DFT results

crystal & space group & system & theory & remark & result \\
\hline
FrAuCl$_{3}$ & I4/mmm & Zn at the Au position (ZnAu) (4-fold site), 1 out of 8 & N12 & doubtful: the moment doesn't fit the electron count, so bands are partly filled on this k-mesh & net spin magnetic moment per cell 0.501 μ_B; maximum atom-resolved spin moment 0.093 μ_B \\
Ni$_{3}$AuC & Pm-3m & Ga at the Au position (GaAu), 1 out of 8 & vdW-DF-cx & doubtful & net spin magnetic moment per cell 0.001 μ_B \\